Calculated properties

formula & symmetry & theory & result \\
\hline
sodium hexathiohypodiphosphate & C2/m & r2SCAN meta-GGA & minimum phosphorus–sulfur bond distance d$_{min}$ 2.03 angstrom; minimum sodium–sulfur bond distance d$_{min}$ 2.85 angstrom \\
La$_{2}$Pt$_{2}$O$_{5}$ & P4$_{2}$/m & r2SCAN meta-GGA & minimum platinum–oxygen bond distance d$_{min}$ 2.04 angstrom; minimum lanthanum–oxygen bond distance d$_{min}$ 2.37 angstrom \\
CrSnSbO6 & P42nm & r2SCAN+U & minimum chromium–oxygen bond distance d$_{min}$ 1.99 angstrom; minimum antimony–oxygen bond distance d$_{min}$ 1.99 angstrom; minimum tin–oxygen bond distance d$_{min}$ 2.05 angstrom \\
B2 RuAl & Pm-3m & r2SCAN meta-GGA & minimum ruthenium–aluminum bond distance d$_{min}$ 2.58 angstrom \\
TlH5P2O8 & C2/c & r2SCAN meta-GGA & minimum hydrogen–oxygen bond distance d$_{min}$ 1.00 angstrom; minimum phosphorus–oxygen bond distance d$_{min}$ 1.51 angstrom; minimum thallium–oxygen bond distance d$_{min}$ 2.88 angstrom \\
α-cuprous aluminum tetrachloride & - & r2SCAN meta-GGA & minimum aluminum–chlorine bond distance d$_{min}$ 2.16 angstrom; minimum copper–chlorine bond distance d$_{min}$ 2.33 angstrom \\
rubidium tetrachloromanganate(II) & I4/mmm & r2SCAN+U+rVV10 & minimum manganese–chlorine bond distance d$_{min}$ 2.51 angstrom; minimum rubidium–chlorine bond distance d$_{min}$ 3.23 angstrom \\
BiMg$_{2}$VO$_{6}$ & Cmcm & r2SCAN meta-GGA & minimum vanadium–oxygen bond distance d$_{min}$ 1.68 angstrom; minimum magnesium–oxygen bond distance d$_{min}$ 1.97 angstrom; minimum bismuth–oxygen bond distance d$_{min}$ 2.22 angstrom \\